DFT results

silanol-terminated SiO<sub>2</sub>(101) in the α-cristobalite structure, α<sub>OH</sub> = 4.9 OH/nm² (single silanols only), reaction O-InMe2* + O3 → O-InMe(OOOMe)* (oxidant's insertion; following O-H* + InMe3 → O-InMe2* + CH4; the grafted In is bonded to one O and one OH of the surface), 1.63 nm² cell by transition-state theory on rev-vdW-DF2//r²SCAN+rVV10 (remark: not checked against measurements; one determinant describes ozone poorly) -> log10(rate/s⁻¹) per free site from the gas at 1 Torr, 400 °C 4.7
4H-SiC(0001):H, reaction CH3(g) + H* → CH4(g) (abstraction by a radical) at a surface Si atom, 0.98 nm² cell by transition-state theory on r²SCAN+rVV10 (remark: this method missed its lab check on barriers) -> log10(rate/s⁻¹) per free site from the gas at 1 Torr, 1100 °C 4.1, log10(rate/s⁻¹) per free site from the gas at 1 Torr, 1350 °C 4.2, log10(rate/s⁻¹) per free site from the gas at 1 Torr, 1600 °C 4.4
clean Si(001)-(2×1), reaction NH3(g) → NH2* + H* (dissociative adsorption) at the two atoms of one dimer (bare Ge and bare Ge), 2.36 nm² cell by transition-state theory on HSE06-D3(BJ)//r²SCAN+rVV10 (remark: r2SCAN+rVV10 missed its lab check on barriers) -> log10(rate/s⁻¹) per free site from the gas at 1 Torr, 600 °C 1.3, log10(rate/s⁻¹) per free site from the gas at 1 Torr, 800 °C 1.5, log10(rate/s⁻¹) per free site from the gas at 1 Torr, 1000 °C 1.7
hydrogen-terminated Si(111) surface with one H atom bonded to each topmost Si, reaction Si-H* + ZrCl4 → Si-ZrCl3* + HCl (ligand exchange on a hydrogen-ended surface), 1.15 nm² cell by transition-state theory on HSE06-D3(BJ)//r²SCAN+rVV10 with a CCSD(T) cluster correction (remark: not checked against measurements) -> log10(r/s⁻¹) per free site from the gas at 1 Torr and 100 °C -20.1, log10(r/s⁻¹) per free site from the gas at 1 Torr and 200 °C -15.6, log10(r/s⁻¹) per free site from the gas at 1 Torr and 300 °C -12.5, log10(r/s⁻¹) per free site from the gas at 1 Torr and 400 °C -10.4, lg(k/s⁻¹) for passage over the barrier from the adsorbed state at 100 °C -15.1, lg(k/s⁻¹) for passage over the barrier from the adsorbed state at 200 °C -9.3